DFT results

At the r²SCAN+rVV10 level, In_{Mo} (site 2 of 2) in hexagonal TaMo3Se6Te2 in P-6m2, No. 187 (16.7% In) shows a density of states within about 0.4 eV of the Fermi level of 0.336 states/eV per atom.